Computed values

According to HSE06 ΔSCF, an O atom (bonded to 1 H at 0.99 Å, 1 Si at 1.69 Å and 1 Zn at 2.05 Å; bonded to the added H; 0.2 Å into the amorphous InGaZnO4 from the interface) at an O vacancy with added H and F (charge +2; 0.3 Å into the amorphous InGaZnO4 from the interface) in a stack of a-SiO2/a-InGaZnO4 stack (remark: atoms' shifts narrowly missed their lab check; one small model of the interface; includes a wider rearrangement of the stack) has an O 1s chemical shift from the average binding energy in the bulk-like region of the amorphous InGaZnO4 in the absence of the defect of 3.61 eV.

At the r2SCAN ΔSCF level, an O atom (neighbours Zn at 1.89 Å (which has 4 O), Zn at 1.92 Å (4 O), Zn at 2.00 Å (4 O), Zn at 2.13 Å (3 O); 3.31 Å from the defect) at an O vacancy (charge 0; the missing O was bonded to 1 Ga and 2 Zn; nearest metals Zn at 1.6 Å, Zn at 1.6 Å, Ga at 1.6 Å, Zn at 3.3 Å and Zn at 3.4 Å) in amorphous Ga-Zn oxide (Ga:Zn = 1:2) (remark: not checked against measurements; a learned potential made the glass) shows an E_B(O 1s) − ⟨E_B(O 1s, defect-free film)⟩ of -0.16 eV.

According to r2SCAN ΔSCF on HSE06 geometries, an O atom (bonded to 2 Hf at 1.91 to 1.95 Å with an angle of 141°; 5.1 Å from the defect's centre; 1.0 Å into the monoclinic HfO2 from the interface) at interstitial H (charge -1; 4.2 Å into the monoclinic HfO2 from the interface) in a stack of monoclinic HfO2(001) on amorphous SiO2 (remark: atoms' shifts narrowly missed their lab check; one small model of the interface) has an O 1s core-level shift relative to the same atom in the defect-free structure of -0.27 eV.

At the HSE06 ΔSCF on r2SCAN+rVV10 geometries level, an O atom (bonded to C and Si, and to Si of the surface) of intact adsorbed Si(OEt)4 on dehydrated a-SiO2 (strained, exposed Si sites, 1.4 free OH nm⁻²) (coverage 0.69 per nm²) (remark: not checked against measurements; one small patch, and a learned potential made the glass; the surface is metastable, as it has a lower form; at best metastable, as a reacted form is lower) shows a binding-energy shift ΔE_b of the O 1s photoelectron line from that of O bound to C and Si in gaseous tetraethyl orthosilicate (TEOS) of 2.32 eV.

At the PBEsol ΔSCF on r2SCAN+rVV10 geometries level, an O atom (in C8H19N2OW; bonded to H and W, and to Hf of the surface) of the adsorbed product of the step O-W(NtBu)2(NMe2)* + H2O → O-W(NtBu)2(OH)* + HNMe2 (earlier: W(NtBu)2(NMe2)2 binds at O-H and loses NMe2 as HNMe2) on hydroxylated monoclinic HfO2(-111), with 2.3 terminal OH and 2.3 bridging OH per nm² (coverage 0.76 per nm²) (remark: not checked against measurements; the product may have lower forms) shows a ΔBE(O 1s) vs. gas-phase H2O (reference O bonded to 2 H) of -2.37 eV.

At the LAK ΔSCF on r2SCAN geometries level, an O atom (neighbours Ga at 1.75 Å (which has 4 O), Zn at 1.90 Å (4 O), In at 2.16 Å (4 O); 3.3 Å from the defect) at an O vacancy with one H 2.5 Å away (charge -1; as H on metal; the missing O was bonded to 2 In and 2 Zn; the metals nearest to the vacant site are In at 1.7 Å, Zn at 1.8 Å, In at 2.1 Å, Zn at 2.3 Å and Ga at 3.4 Å) in a-InGaZnO4 (low density, 5.24 g/cc) (remark: not checked against measurements; a learned potential made the glass; it may ionize in a larger cell; metals trap two of the electrons, and in HSE06 such forms are almost never as stable as charge +1; without the cell's charged background, about 0.2 eV higher per unit of positive charge) shows an E_B(O 1s) − ⟨E_B(O 1s, defect-free film)⟩ of -0.48 eV.

At the HSE06 ΔSCF level, an added O atom (bonded to 2 Si at 1.58 to 1.63 Å with an angle of 151°; 3.1 Å into the amorphous SiO2 from the SiO2/HfO2 interface nearest the channel's upper face) at interstitial O (charge -2; 3.1 Å into the amorphous SiO2 from the SiO2/HfO2 interface nearest the channel's upper face) in a stack of HfO2 on SiO2/Si(001) (remark: atoms' shifts narrowly missed their lab check; one small model of the interface; includes a wider rearrangement of the stack; atoms move off their sites) shows a shift in the oxygen 1s binding energy from its average in the interior of the amorphous SiO2 on the channel's upper face in the structure without the defect of -0.44 eV.

At the HSE06 ΔSCF on r2SCAN geometries level, an O atom (neighbours Ga at 1.84 Å (which has 4 O), In at 2.03 Å (6 O), In at 2.08 Å (5 O); 2.5 Å from the defect) at interstitial H (charge -1; as H on metal; nearest metals In at 1.8 Å, In at 2.2 Å, In at 2.5 Å, Ga at 3.0 Å and Ga at 3.2 Å) in amorphous ternary oxide containing indium and gallium in a mole ratio of 1 to 1 (remark: not checked against measurements; a learned potential made the glass; usually not the lowest form at this charge; without the cell's charged background, about 0.2 eV higher per unit of positive charge) shows an E_B(O 1s) − ⟨E_B(O 1s, defect-free film)⟩ of 0.10 eV.

At the LAK ΔSCF on r2SCAN geometries level, an O atom (bonded to 2 Al at 1.72 to 1.88 Å and 1 Y at 2.17 Å; bonded to the added Y; 3.4 Å into the amorphous Al2O3 from the electrode's outer plane) at Y on Al's site (2.4 Å into the amorphous Al2O3 from the electrode's outer plane) in a stack of amorphous Al2O3 capacitor with Mo(110) electrodes and 6.2 excess O atoms per nm² (remark: atoms' shifts narrowly missed their lab check; one small model of the interface; the stack has a lower, rebuilt form; the shift's zero is unsure by a few tenths of an eV) shows a ΔE_B(O 1s) relative to the mean E_B 3 to 5.5 Å from the metal in amorphous Al2O3 without the defect of -1.04 eV.

At the r2SCAN ΔSCF level, an O atom (neighbours Ga at 1.89 Å (which has 3 O), In at 2.14 Å (5 O), In at 2.29 Å (5 O), In at 2.29 Å (6 O); 2.27 Å from the defect) at an O vacancy (charge 0; the missing O was bonded to 2 In and 1 Ga; nearest metals Ga at 1.5 Å, In at 1.6 Å, In at 2.3 Å, In at 3.2 Å and In at 3.5 Å) in amorphous In-Ga-Zn oxide (In:Ga:Zn = 10:1:1) (remark: not checked against measurements; a learned potential made the glass) shows an E_B(O 1s) − ⟨E_B(O 1s, defect-free film)⟩ of 0.66 eV.

At the r2SCAN ΔSCF on HSE06 geometries level, an O atom (bonded to 1 H at 1.00 Å and 3 Hf at 2.17 to 2.31 Å; bonded to the added H; 3.3 Å into the amorphous HfO2 from the interface) at an O vacancy with added 2 H (charge +4; 1.0 Å into the amorphous HfO2 from the interface) in a stack of a-HfO2/a-InGa3Zn2O8 stack (remark: atoms' shifts narrowly missed their lab check; one small model of the interface; includes a wider rearrangement of the stack; the passivant doesn't stay bonded at the defect) shows an O 1s chemical shift from the average binding energy in the bulk-like region of the amorphous HfO2 in the absence of the defect of 1.98 eV.

According to HSE06 ΔSCF on r2SCAN geometries, Si on La's site next to interstitial H in hexagonal La2O3 (space group P-3m1) (charge +2, atom: O with 1 H at 0.98 Å and 5 La at 2.61 to 2.82 Å, 1.0 Å from the defect) (remark: such values missed their lab check) has an O 1s XPS chemical shift vs. the equivalent site in the defect-free crystal of 2.74 eV and an O 1s core-level binding energy shift relative to the average over O sites in the perfect crystal of 2.48 eV.

At the PBEsol ΔSCF on HSE06 geometries level, an O atom (bonded to 1 W at 1.82 Å, 1 Ga at 1.94 Å and 1 In at 2.40 Å; bonded to the added W; 2.5 Å into the amorphous InGaZnO4 from the interface) at W on Ga's site with added F (charge +2; at the interface) in a stack of a-Al2O3/a-InGaZnO4 stack (remark: atoms' shifts narrowly missed their lab check; one small model of the interface; includes a wider rearrangement of the stack; atoms move off their sites) shows an O 1s core-level shift relative to the same atom in the defect-free structure of 1.43 eV, an O 1s initial-state shift referenced to the same atom without the defect of 1.27 eV and a final-state contribution to the O 1s core-level shift relative to the same atom without the defect of 0.16 eV.

According to HSE06 ΔSCF on r2SCAN geometries, an O atom (neighbours Zn at 1.97 Å (which has 5 O), Zn at 2.03 Å (4 O), Zn at 2.04 Å (4 O), Zn at 2.06 Å (4 O), Zn at 2.50 Å (5 O); 2.85 Å from the defect) at an O vacancy holding one H (charge -1; as H on metal; the missing O was bonded to 4 Zn; nearest metals Zn at 1.7 Å, Zn at 1.8 Å, Zn at 2.3 Å, Zn at 3.2 Å and Zn at 3.4 Å) in amorphous ternary oxide containing indium and zinc in a mole ratio of 1 to 2 (remark: not checked against measurements; a learned potential made the glass; it may ionize in a larger cell; metals trap two of the electrons, and in HSE06 such forms are almost never as stable as charge +1; includes a lasting rearrangement of the glass; without the cell's charged background, about 0.2 eV higher per unit of positive charge) has an E_B(O 1s) − ⟨E_B(O 1s, defect-free film)⟩ of 0.15 eV.

At the PBEsol ΔSCF on r2SCAN geometries level, an O atom (bonded to 2 Hf at 1.95 to 1.99 Å and 1 W at 2.15 Å; 2.0 Å from the defect's centre; 2.2 Å into the monoclinic HfO2(010) from the electrode's outer plane) at an O vacancy (3.9 Å into the monoclinic HfO2(010) from the electrode's outer plane) in a stack of monoclinic HfO2(010) film with W(110) top and bottom electrodes and 5.6 × 10¹⁴ cm⁻² of extra oxygen (remark: atoms' shifts narrowly missed their lab check; one small model of the interface; includes a wider rearrangement of the stack) shows an O 1s core-level shift relative to the same atom in the defect-free structure of 0.17 eV, an O 1s initial-state shift referenced to the same atom without the defect of 0.08 eV and a final-state contribution to the O 1s core-level shift relative to the same atom without the defect of 0.09 eV.

At the r2SCAN ΔSCF on r2SCAN+rVV10 geometries level, an O atom (bonded to C) of intact adsorbed Co(CO)3(NO) on Mo(110) (clean surface) (coverage 0.89 per nm²) (remark: not checked against measurements; a charge-transfer final state, so the main line may lie higher) shows a ΔBE(O 1s) vs. O bonded to C in Co(CO)3(NO)(g) (adsorbate-free surface work function Φ added) of -3.02 eV and an electronic relaxation part of the work-function-corrected oxygen 1s XPS shift vs. O attached to C in Co(CO)3(NO) vapour (Φ of the adsorbate-free surface added) of -2.41 eV.

At the RPBE ΔSCF on r2SCAN+rVV10 geometries level, an O atom (bonded to 3 Ti of the surface; one of 2 alike) of reacted RuO4 (split into ORu (on Ti) and 3 × O (on Ti)) on Ti(0001) (clean surface) (coverage 0.84 per nm²) (remark: not checked against measurements; other products may be lower) shows a ΔBE(O 1s) vs. O bonded to Ru in RuO4(g) (adsorbate-free surface work function Φ added) of -4.44 eV.

According to LAK ΔSCF on r2SCAN geometries, an O atom (of a hydroxyl; neighbours In at 2.24 Å (which has 5 O), In at 2.29 Å (6 O), In at 2.37 Å (6 O); H at 0.982 Å; 0.98 Å from the defect) at interstitial H (charge -1; as a hydroxyl; nearest metals In at 2.4 Å, In at 2.5 Å, In at 2.5 Å, In at 2.9 Å and Ga at 3.2 Å) in amorphous ternary oxide containing indium and gallium in a mole ratio of 2 to 1 (remark: a learned potential made the glass; it may ionize in a larger cell; metals trap two of the electrons, and in HSE06 such forms are almost never as stable as charge +1; includes a lasting rearrangement of the glass; without the cell's charged background, about 0.2 eV higher per unit of positive charge) has an E_B(O 1s) − ⟨E_B(O 1s, defect-free film)⟩ of 0.67 eV.

According to PBEsol ΔSCF on r2SCAN+rVV10 geometries, an O atom (bonded to C, and to Ga of the surface) of intact adsorbed Mo(CO)6 on pristine GaN (10-10) facet (coverage 1.01 per nm²) (remark: not checked against measurements) has a shift in O 1s binding energy from O bonded to C in gaseous hexacarbonylmolybdenum of -2.82 eV.

According to LAK ΔSCF on r2SCAN geometries, the O atom (of those within 4 Å) whose 1s level changes most at an O vacancy (charge 0) in amorphous In-Ga-Zn oxide (In:Ga:Zn = 2:3:1) (remark: not checked against measurements; a learned potential made the glass; some sites may ionize in a larger cell; some sites include a lasting rearrangement of the glass) has an O 1s BE shift vs. the defect-free film's O mean (average of 32 sites) of -0.16 eV, a lowest O 1s core-level shift among 32 sites, relative to the mean O 1s binding energy of the defect-free film of -1.08 eV, a highest O 1s core-level shift among 32 sites, relative to the mean O 1s binding energy of the defect-free film of 1.27 eV, a 1σ of the O 1s CLS (N = 32 sites) of 0.55 eV, a ΔE_B(O 1s) averaged over the 6 sites with a first coordination shell of 2 In and 1 Ga, measured from the mean O value in the film without defects of -0.56 eV and an average O 1s binding energy shift of the 3 O atoms coordinated by 2 In, 1 Ga and 1 Zn, with respect to the O average in the defect-free film of 0.06 eV.

At the HSE06 ΔSCF on r2SCAN geometries level, an O atom (neighbours Ga at 1.81 Å (which has 4 O), Ga at 1.82 Å (4 O), Ga at 1.92 Å (3 O); 3.01 Å from the defect) at an O vacancy (charge 0; the missing O was bonded to 3 Ga; nearest metals Ga at 1.6 Å, Ga at 1.6 Å, Ga at 2.7 Å, Ga at 3.1 Å and Ga at 3.6 Å) in Ga2O3 (amorphous) (remark: not checked against measurements; a learned potential made the glass) shows an E_B(O 1s) − ⟨E_B(O 1s, defect-free film)⟩ of 0.00 eV.

According to PBEsol ΔSCF on r2SCAN+rVV10 geometries, an O atom (bonded to 3 W of the surface; one of 2 alike) of reacted RuO4 (split into O2Ru (on W) and 2 × O (on W)) on W(110), with half a layer of O in threefold hollows (2×1) (coverage 0.88 per nm²) (remark: not checked against measurements; other products may be lower) has a ΔBE(O 1s) vs. O bonded to Ru in RuO4(g) (adsorbate-free surface work function Φ added) of -3.79 eV.

According to PBEsol ΔSCF on HSE06 geometries, an O atom (bonded to 2 Si at 1.61 Å with an angle of 140°; 3.8 Å from the defect's centre; 3.5 Å into the amorphous SiO2 from the interface) at a Si dangling bond (backed by three Si, a centre of the Pb family) with added F (charge 0; 0.3 Å into the Si0.75Ge0.25 from the interface) in a stack of SiO2 on Si0.75Ge0.25(110) biaxially strained to the Si lattice constant (remark: atoms' shifts narrowly missed their lab check; one small model of the interface) has an O 1s core-level shift relative to the same atom in the defect-free structure of -0.07 eV, an O 1s initial-state shift referenced to the same atom without the defect of -0.10 eV and a final-state contribution to the O 1s core-level shift relative to the same atom without the defect of 0.03 eV.

At the HSE06 ΔSCF on r2SCAN geometries level, an O atom (neighbours Ga at 1.84 Å (which has 4 O), Zn at 2.00 Å (4 O), In at 2.07 Å (6 O)) in In-Ga-Zn oxide (amorphous, 1:2:1 metal atomic ratio) (defect-free, quenched sample 6) (remark: not checked against measurements; a learned potential made the glass) shows an E_B(O 1s) − ⟨E_B(O 1s, defect-free film)⟩ of -0.21 eV.